DFT results

Pt3Se4Te2 in P3m1, trigonal | optB88-vdW | density of states within about 0.2 eV of the Fermi level: 0.320 states/eV per atom
fluorite-type lanthanum dihydride, relaxed from the fluorite structure | GGA-PBEsol | density of states within about 0.2 eV of the Fermi level: 0.315 states/eV per atom | mean Fermi velocity: 5.115 10⁵ m/s